ordered Sr0.2Ca0.8O (C2/m) by GGA-PBEsol (remark: doubtful) => mean electron effective mass 0.54 m_e
moganite (SiO2) (C2/c), +1.5% biaxial strain in the (010) plane by r2SCAN+D3(BJ)-ATM => static dielectric constant 4.4; vs expt.: unstrained SiO2 (amorphous, fused quartz): static permittivity 3.78 (at 1 kHz)
C1 Ge3 (R3m) by GGA-PBEsol => volume 17.1 Å³/atom
K1 La2 Nb1 O6 (C2/m), (001) biaxial strain, ε = -2% by r2SCAN+SOC => computed smallest direct gap 4.214 eV
Ag1 Ta5 (P2/m) by DFT-LDA => computed band gap 0.00 eV
Ta2PdSi2 (Immm) by GGA-PBEsol => bulk modulus 223 GPa
Ba1 Ca1 Zn1 (I4mm) by GGA-PBEsol => elastic Debye temperature 190.7 K
ordered In0.25Al0.75N (Pm) by r²SCAN => shortest distance from N to its first shell of neighbours 1.835 Å, longest distance from N to its first shell of neighbours 2.159 Å
ZnCdSn3O8 (Cm), +0.5% uniaxial strain along [010] by GGA-PBEsol => lowest optical phonon at the zone centre (negative if imaginary) 95.83 cm⁻¹
Mg1 Pb3 S5 Sn1 (R3m), -2.4% [0001] uniaxial strain by PBE0-1/3 => volume 24.0 Å³/atom
Ru2 Si1 (P-62m), constrained to the Pd2Si lattice by GGA-PBEsol => mean distance to the nearest neighbour 2.473 Å, mean distance from the Ru site to its first shell of neighbours 2.650 Å
Hf1 In4 Ta1 (P4/mmm), (001) biaxial strain, ε = -1% by HISS+SOC => computed band gap 0.00 eV
Cs1 H2 K1 S2 (Pm), (100) biaxial strain, ε = +2% by HSE => computed band gap 3.99 eV
Ag1 Mo2 Ru1 (P4mm) by PET-OMAD-S (machine-learned potential) => bulk modulus 201 GPa
Al2 As1 Ga2 N3 (P3m1) by SCAN+rVV10 => density of states within about 0.2 eV of the Fermi level 0.145 states/eV per atom
C1 Ge1 Nb1 Zr1 (P-6m2) by r²SCAN => resistivity from phonons at 300 K (in the basal plane) 47.26 μΩ cm, resistivity from phonons at 300 K (along c) 90.92 μΩ cm, electron-phonon coupling constant λ 1.348, electrons' mean free path at 300 K 2.981 nm